Simulation summary

According to a mean-field microkinetic model on r²SCAN+rVV10//rev-vdW-DF2 (worse than guessing on published processes), thermal ALD of CoAl on Al/Co-terminated CoAl(110) from CoH(PF3)4, then Al(CH3)3 (doses: 10 Pa for 2 s then 100 Pa for 10 s, with 5 s purges) (remark: this model missed its lab check; growth from the precursor alone may be false; the slab's lower magnetic state isn't used; no growth of CoAl, with solid AlF3 favoured; that may be false, as this functional puts deposition too far uphill; not yet steady) has a net Al deposition per ALD cycle at 300 °C of 0.00 atoms/nm² and a net Co deposition per ALD cycle at 300 °C of 0.0073 atoms/nm². According to a mean-field microkinetic model on rev-vdW-DF2 (worse than guessing on published processes), thermal ALD of Al3Sc on Al/Sc-terminated Al3Sc(111) from Sc(Me-amd)Cp2, then Al(CH3CH(CH2)CH3)3 (doses: 10 Pa for 2 s then 100 Pa for 10 s, with 5 s purges, Me-amd: N,N'-dimethylacetamidinate) (remark: this model missed its lab check; the model has no sink for the precursor's carbon, so any that stays limits growth; the cycles deposit an excess of the co-reactant's metal, with solid AlN favoured; the co-reactant alone keeps depositing its own metal) has a net Al deposition per ALD cycle at 200 °C of 200 atoms/nm², a net Sc deposition per ALD cycle at 200 °C of 0.00 atoms/nm², a net Al deposition per ALD cycle at 300 °C of 28000 atoms/nm² and a net Sc deposition per ALD cycle at 300 °C of 0.012 atoms/nm². At the a mean-field microkinetic model on rev-vdW-DF2 (worse than guessing on published processes) level, thermal ALD of Al3Ti on Al-terminated Al3Ti(110) using Ti(C6H6)2 and then AlH(CH3)2 (doses: 10 Pa for 2 s then 100 Pa for 10 s, with 5 s purges) (remark: this model missed its lab check; the model has no sink for the precursor's carbon, so any that stays limits growth; the cycles deposit an excess of the co-reactant's metal, with solid C favoured; the co-reactant alone keeps depositing its own metal) shows a net Al deposition per ALD cycle at 400 °C of 1000 atoms/nm² and a net Ti deposition per ALD cycle at 400 °C of 0.00 atoms/nm². At the a mean-field microkinetic model on rev-vdW-DF2 (worse than guessing on published processes) level, thermal ALD of RuAl on Al-terminated RuAl(100) from Ru(C6H6)(chd), then Al(N(CH3)2)3, then H2 (doses: 10 Pa for 2 s then 100 Pa for 10 s then 100 Pa for 10 s, with 5 s purges, chd: 1,3-cyclohexadiene) (remark: this model missed its lab check; growth from the precursor alone may be false; the model has no sink for the precursor's carbon, so any that stays limits growth; some by-products' volatility is assumed; no growth of RuAl, with solid AlN favoured; that may be false, as this functional puts deposition too far uphill; not yet steady) shows a net Al deposition per ALD cycle at 200 °C of 0.12 atoms/nm² and a net Ru deposition per ALD cycle at 200 °C of 0.00 atoms/nm². According to a mean-field microkinetic model on RPBE//rev-vdW-DF2 (worse than guessing on published processes), the thermal ALD process for NiAl with NiCl2 as the first precursor and Al(CH3)3 as the second reactant on Al- and Ni-co-terminated NiAl(110) (doses: 10 Pa for 2 s then 100 Pa for 10 s, with 5 s purges) (remark: this model missed its lab check; growth from the precursor alone may be false; saturation is unsure, as dense layers rebuild the surface; self-limited growth, off the film's composition, with solid C favoured) has a net Al deposition per ALD cycle at 400 °C of 0.54 atoms/nm² and a net Ni deposition per ALD cycle at 400 °C of 1.6 atoms/nm². At the a mean-field microkinetic model on r²SCAN+rVV10//rev-vdW-DF2 (worse than guessing on published processes) level, thermal ALD of RhAl on Al/Rh-terminated RhAl(110) from Rh(C2H4)2Cp, then AlCl3, then H2 (doses: 10 Pa for 2 s then 100 Pa for 10 s then 100 Pa for 10 s, with 5 s purges) (remark: this model missed its lab check; the model has no sink for the precursor's carbon, so any that stays limits growth; self-limited growth, off the film's composition) shows a net Al deposition per ALD cycle at 200 °C of 0.074 atoms/nm², a net Rh deposition per ALD cycle at 200 °C of 2.9 atoms/nm², a net Al deposition per ALD cycle at 300 °C of 1.1 atoms/nm² and a net Rh deposition per ALD cycle at 300 °C of 2.4 atoms/nm². According to a mean-field microkinetic model on r²SCAN+rVV10//rev-vdW-DF2 (worse than guessing on published processes), thermal atomic layer deposition of Al3Ta from sequential pulses of TaF5, Al(N(CH3)2)3 and H2 on the Al-terminated Al3Ta(110) surface (doses: 10 Pa for 2 s then 100 Pa for 10 s then 100 Pa for 10 s, with 5 s purges) (remark: this model missed its lab check; saturation is unsure, as dense layers rebuild the surface; growth, off the film's composition, with solid AlN favoured; the co-reactant alone keeps depositing its own metal; the outcome rests on a by-product's vapour pressure, which is very unsure; the cycles swing, perhaps falsely, and their mean is taken) has a net Al deposition per ALD cycle at 300 °C of 0.12 atoms/nm² and a net Ta deposition per ALD cycle at 300 °C of 0.32 atoms/nm². At the a mean-field microkinetic model on optB88-vdW//rev-vdW-DF2 (worse than guessing on published processes) level, thermal ALD of CuAl2 on Al-terminated θ-CuAl2(001) from [Cu(iPr-amd)]2, then Al(CH3)2Cl, then H2 (doses: 10 Pa for 2 s then 100 Pa for 10 s then 100 Pa for 10 s, with 5 s purges, iPr-amd: N,N'-diisopropylacetamidinate) (remark: this model missed its lab check; the precursor already loosens a ligand as it lands; the model has no sink for the precursor's carbon, so any that stays limits growth; saturation is unsure, as dense layers rebuild the surface; no growth of CuAl2, with solid AlN favoured; that may be false, as this functional puts deposition too far uphill; not yet steady) shows a net Al deposition per ALD cycle at 100 °C of -0.017 atoms/nm², a net Cu deposition per ALD cycle at 100 °C of 0.00 atoms/nm², a net Al deposition per ALD cycle at 300 °C of 0.00 atoms/nm² and a net Cu deposition per ALD cycle at 300 °C of 0.00 atoms/nm².